compound & space group & system & method & result \\
\hline
orthorhombic Rb$_2$Cu$_2$STe & Amm2 & under uniaxial strain of +3% in the [010] direction, other dimensions fixed & HSE06 & computed direct gap E$_g$,dir 2.564 eV \\
Mg2ZrAu & I4/mmm & - & PET-OMat-S (machine-learned potential) & volume per atom 20.3 Å³ per atom \\
β′-TiCu$_4$ & - & ε$_{biax}$ = +4.5% in the (001) plane & EAM (force field) & volume per atom 13.0 Å³ per atom \\
rhombohedral CsLaO$_2$ & R-3m & - & MACE-MPA-0 (machine-learned potential) & single-crystal elastic constant C44 17.80 GPa; Poisson's ratio (Voigt–Reuss–Hill average) 0.277; longitudinal acoustic velocity (polycrystalline average) 4.150 km s⁻¹; polycrystalline shear wave velocity 2.305 km s⁻¹; Debye temperature from elastic constants 273.7 K \\